Calculated properties

UPd2Si2 in I4/mmm, +2.4% biaxial strain in the (001) plane | LDA+SOC | net spin moment 0.00 μ_B/atom
Fe3CoNi8 in Cmmm, +1% biaxial strain in the (001) plane | DFT (PBEsol) | net spin moment 1.25 μ_B/atom
ScMn2P2 in I4/mmm | BLYP | net spin moment 0.32 μ_B/atom
Ni2Cu in P-3m1, +1.5% biaxial strain in the (0001) plane | AM05 | net spin moment 0.29 μ_B/atom
Ru5CoNi2 in I4/mmm, at 4 GPa | LDA (VWN) | net spin moment 0.19 μ_B/atom
Mn3Sn in P63/mmc, at 4 GPa | rVV10 | net spin moment 1.24 μ_B/atom
MoAg4 in I4/m | PBEsol+SOC | net spin moment 0.48 μ_B/atom
Fe2S3N in Cc | HSE12s | net spin moment 0.17 μ_B/atom